Computed values

## Fe3NiB2 in #42, +1.12% shear, axes [001] and [100]
PET-OMat-S (machine-learned potential) results
energy relative to the unstrained structure: 0.388 meV/atom
shear stress: 1.287 GPa

## BaPbHfZrO6 in Pmmm, -1% uniaxial strain along [010]
r2SCAN results
unit-cell parameter a: 4.177 Å
lattice parameter b: 5.835 Å
length of lattice vector c: 5.918 Å
crystal density: 8.177 g/cm³
average nearest-neighbor distance ⟨d_NN⟩: 2.245 Å
shortest bond length from Pb to its first coordination sphere: 2.917 Å

## MgNiTi2O6 in #146, under 2.5 GPa pressure
PBEsol results
relative volume change: -1.294 %

## cubic titanium(IV) carbide
PBEsol results
density of states within about 0.2 eV of the Fermi energy: 0.150 states/eV per atom
mean magnitude of the group velocity on the Fermi surface: 5.639 10⁵ m/s

## Ba2BiTaO6 in I4/m
PBE results
directionally averaged hole effective mass (harmonic mean): 0.407 m0

## B20 ruthenium monosilicide, +1.2% equibiaxial strain in (001)
PBEsol results
energy relative to the unstrained structure: 3.483 meV/atom
average in-plane stress (σ_xx + σ_yy)/2 (tensile > 0): 3.527 GPa

## B2 AlNi, at the lattice parameters of AlCu
SCAN results
net magnetic moment μ: 0.00 μB per atom

## LaYAl2O6 in #156
MACE-MPA-0 (machine-learned potential) results
lowest zone-centre optic mode frequency (negative when imaginary): -120.7 cm-1